| crystal | symmetry | system | theory | remark | result |
|---|---|---|---|---|---|
| VPd3 | P63/mmc | - | MEAM (force field) | without LO-TO splitting | top optical phonon 258 cm-1 |
| (010) Y3GaSe2 surface | #71 | 5.7 Å thick | MACE-MPA-0 (machine-learned potential) | - | surface energy 0.67 J/m2 |
| (010) TiAl2 surface | #59 | 7.5 Å thick | r2SCAN | - | surface energy 1.63 J/m2 |
| ZnPS3 | #2 | - | HISS | doubtful | hole mass (harmonic mean over directions) 1.022 m_e |